{"formula": "triclinic Ge7SbSSe6Te", "sg": "P1", "case": "middle pair", "xc": "PET-OMAD-S (machine-learned potential)", "remark": "doubtful: it includes the strain energy of another functional's geometry", "E_int of the pair (< 0 for attraction) [eV]": 0.419}
{"formula": "hexagonal Mo2P3", "sg": "P-6m2", "case": "neutral P self-interstitial, 35-atom cell, P-rich", "xc": "DFT (LDA)", "remark": "doubtful: it includes the strain energy of another functional's geometry", "E_f [eV]": 3.94}